DFT results

At the DFT-r2SCAN level, tantalum substituting for germanium (Ta$_{Ge}$) in hexagonal dinickel germanide (space group No. 194) (with 25% tantalum) shows a unit cell dimension a of 4.049 Å, a unit-cell parameter c of 5.018 Å, a mean distance between the dopant and its 11 nearest neighbours of 2.574 Å and a ΔV$_{atom}$/V$_{atom}$ of 3.255 %. At the GFN1-xTB (tight binding) level, monoclinic HfZrTiPtS$_{8}$ (space group No. 10) (remark: doubtful) shows an electron effective mass m* of 3.51 m0. According to r²SCAN+SOC, molybdenum substituting for ruthenium (Mo$_{Ru}$) in cubic RuCuAl (space group No. 216) (with 25% molybdenum) has a total spin moment per cell of 1.993 μ_B, a largest on-site spin moment of 0.787 μ_B and a maximum on-site orbital magnetic moment (absolute value) of 0.057 μ_B. At the DFT-r2SCAN level, CaRh4As3 (space group P4/mmm) shows a unit cell dimension a of 4.088 Å and a unit-cell parameter c of 8.106 Å. At the MS1 level, a neutral oxygen monovacancy (V$_{O}$) in orthorhombic LaGaOSe$_{2}$ (space group No. 29) (40 atoms per supercell, pure elements as reference) (remark: doubtful: it includes the strain energy of another functional's geometry) shows a formation energy of 5.79 eV. According to DFT-r2SCAN, hexagonal W$_{3}$Ni$_{2}$Al$_{3}$ (space group No. 189) has an atomic volume of 14.4 Å³ per atom. At the DFT-r2SCAN level, monoclinic HgTl$_{2}$PbBr$_{4}$ (space group No. 12) shows a ΔH$_{f}$ of -0.97 eV per atom. According to DFT-PBEsol, Bi substituting for Al (next to 6 Al and 8 Ru) in Ru2Al3 (space group I4/mmm) (1 in 15) has a near-Fermi-level density of states (DOS, window half-width ≈ 0.4 eV) of 0.252 states/eV per atom. At the DFT-r2SCAN level, the (100) face of tetragonal W$_{3}$Mo (space group No. 139) (8.9 Å thick film) shows a near-Fermi-level density of states (DOS, window half-width ≈ 0.2 eV) of 0.702 states/eV per atom. At the DFT-PBEsol level, vanadium substituting for cadmium (next to 4 Te) in monoclinic Cd$_{3}$Hg$_{2}$Se$_{2}$Te$_{3}$ (space group No. 8) (1 out of 9) (remark: doubtful: the moment doesn't fit the electron count, so bands are partly filled on this k-mesh) shows a total spin moment per cell of 2.75 μ_B and a largest on-site spin moment of 2.262 μ_B. According to DFT-PBEsol, the (100) face of orthorhombic rhodium(III) oxide (space group No. 60) (3.6 Å thick film) has a workfunction of 4.61 eV. At the DFT-r2SCAN level, a neutral magnesium antisite on the scandium site (Mg$_{Sc}$) in tetragonal MgScPd$_{6}$ (space group No. 123) (32 atoms/cell) shows a near-Fermi-level density of states (DOS, window half-width ≈ 0.4 eV) of 0.780 states/eV per atom. According to DFT-PBEsol, a neutral H interstitial in Pd2AuTe6 (space group P-31m) (27-atom cell) has a near-Fermi-level density of states (DOS, window half-width ≈ 0.4 eV) of 0.509 states/eV per atom. According to HSE12s, bismuth substituting for silicon (Bi$_{Si}$) (next to 1 Ir, 7 Nb and 1 Si) in monoclinic Nb$_{2}$IrSi$_{2}$ (space group No. 12) (1 out of 12) has a near-Fermi-level density of states (DOS, window half-width ≈ 0.4 eV) of 0.353 states/eV per atom. At the r²SCAN+rVV10 level, monoclinic Ba$_{2}$CoSi$_{2}$O$_{7}$ shows a largest on-site spin moment of 2.553 μ_B. At the GAM level, tetragonal MgAu$_{14}$Al (space group No. 123) shows a near-Fermi-level density of states (DOS, window half-width ≈ 0.4 eV) of 0.317 states/eV per atom. According to DFT-r2SCAN, triclinic TiRhPtCu (space group No. 2) has a near-Fermi-level density of states (DOS, window half-width ≈ 0.4 eV) of 0.319 states/eV per atom, a G$_{VRH}$ of 103.0 GPa, an E$_{VRH}$ of 268.1 GPa, a Poisson's ratio ν$_{H}$ in the Hill approximation of 0.301, a polycrystalline longitudinal sound velocity of 5.423 km/s and an isotropic aggregate V$_{S}$ of 2.892 km/s. According to DFT-r2SCAN, Hf3Rh2In3 (space group P31m) has a near-Fermi-level density of states (DOS, window half-width ≈ 0.4 eV) of 0.414 states/eV per atom. At the HSE06+D3(BJ) level, a nanosheet of monoclinic AgCuS$_{6}$ (space group No. 12) (1L) (remark: doubtful: it includes the strain energy of another functional's geometry) shows a ΔH$_{f}$ of 0.03 eV per atom. At the DFT-PBEsol level, tetragonal Cd$_{3}$Zn$_{2}$SeTe$_{4}$ (space group No. 119) shows an electron effective mass m* of 0.06 m0. According to DFT-r2SCAN, vanadium substituting for titanium in monoclinic CaTiGeO$_{5}$ (space group No. 15) (1 out of 4) has a total spin moment per cell of 1 μ_B and a largest on-site spin moment of 0.842 μ_B. At the DFT-r2SCAN level, rhombohedral NiPd$_{7}$Al$_{8}$ (space group No. 146) shows an atomic volume of 14.1 Å³ per atom. According to SOGGA, a neutral tungsten monovacancy (V$_{W}$) (site 4 of 4) in monoclinic W$_{7}$MoN$_{8}$ (space group No. 3) (32 atoms/cell) has a near-Fermi-level density of states (DOS, window half-width ≈ 0.4 eV) of 0.448 states/eV per atom. According to DFT-r2SCAN, oxygen substituting for nitrogen (O$_{N}$) in tetragonal Sr$_{2}$RhPtN (space group No. 123) (with 16.7% oxygen) has a unit cell dimension a of 5.320 Å, a unit-cell parameter c of 3.754 Å, a mean distance between the dopant and its 2 nearest neighbours of 1.990 Å and a ΔV$_{atom}$/V$_{atom}$ of -0.331 %. According to MGGAC, a slab cut parallel to the (110) plane of MgTi$_{2}$Mo (thickness: approx. 9 Å, indexing: ordered cell, substitution: Ag for outermost Mg) has a near-Fermi-level density of states (DOS, window half-width ≈ 0.2 eV) of 1.023 states/eV per atom. According to BEEF-vdW, a (001) film of Ni2Al5 (about 10 Å thick, with In for the outermost Al) has a workfunction of 4.67 eV. At the PET-MAD-S 1.6 (machine-learned potential) level, hexagonal Zr$_{6}$PdTe$_{2}$ (space group No. 189) (remark: without LO-TO splitting) shows a top zone-centre optical mode of 217 cm-1. According to MACE-MPA-0 (machine-learned potential), a neutral arsenic antisite on the nickel site (As$_{Ni}$) in cubic NiZnAs (space group No. 216) (24 atoms per supercell, pure elements as reference) has a formation energy of 1.59 eV. At the DFT-PBEsol level, trigonal Ge$_{9}$Si$_{2}$C (space group No. 156) shows a near-Fermi-level density of states (DOS, window half-width ≈ 0.4 eV) of 0.118 states/eV per atom. At the DSH level, a neutral F vacancy in K3NaP2O6F2 (space group P-3m1) (42-atom cell) shows a calculated largest gap near E$_{F}$ of 5.729 eV, a calculated occupied-unoccupied gap of 5.729 eV, a total spin moment per cell of 1 μ_B and a largest on-site spin moment of 0.108 μ_B. According to DFT-PBEsol, the (0001) face of rhombohedral Rh$_{4}$Ni (space group No. 166) (10.7 Å thick film) has a magnetization M of 0.19 Bohr magnetons per atom. According to r²SCAN+rVV10, manganese substituting for molybdenum (Mn$_{Mo}$) in Mo$_{2}$GaC MAX phase (1 out of 16) has a near-Fermi-level density of states (DOS, window half-width ≈ 0.4 eV) of 0.530 states/eV per atom, a spin polarization near E$_{F}$ of -3.65 %, a total spin moment per cell of 3.18 μ_B and a largest on-site spin moment of 3.143 μ_B.